DFT results

r2SCAN+rVV10 gives a shorted capacitor with a tetragonal BaTiO3 (001) ferroelectric layer (P4mm) on SrRuO3(001) with SrO termination and under Au(001) (N = 17 cation planes, TiO2 termination, cubic-perovskite SrRuO3 and fcc Au strained into registry with the film, abrupt monodomain model, down-polarized) (remark: not checked against measurements; sensitive to the k-mesh; a band edge is near the Fermi level in r2SCAN+rVV10, so carriers may spill into the film) a D at the film center of 33.4 μC/cm2.
r2SCAN+rVV10 predicts that a wurtzite AlN(0001) film sandwiched between two Cr(001) electrodes under short-circuit boundary conditions (tFE = 8 cation layers, Cr (bcc) strained to the FE, abrupt interfaces, single domain) (remark: not checked against measurements; sensitive to spin) has a D at the film center of 135.2 μC/cm2.